DFT results

According to DFT (PBEsol), the rutile phase of TiO2 ((111) film at +0.5% biaxial strain, space group C2, the ideal rutile cell's axes a ≤ b, single domain at 0 K and fixed strain) (remark: the same calculation in r2SCAN+rVV10 missed its lab check; its symmetry isn't settled; undoped rutile TiO2 comes out much too soft) has a ΔD/(ε_0 ΔE) normal to the film between E = ±1 MV/cm of 349, an out-of-plane induced polarization at 1 MV/cm of 30.85 μC/cm² and a stored energy density U (E = 1 MV/cm, out of plane) of 10.79 J/cm³.